First-principles data

Task: estimate the r2SCAN+D3(BJ) result for MgZrPdAg [F-43m, cubic].
Answer: density of states within about 0.4 eV of the Fermi level 0.634 states/eV per atom

Task: estimate the r2SCAN result for a neutral Pd vacancy in Y3PtPd2In3 [P31m] (27-atom cell).
Answer: density of states within about 0.4 eV of the Fermi level 0.635 states/eV per atom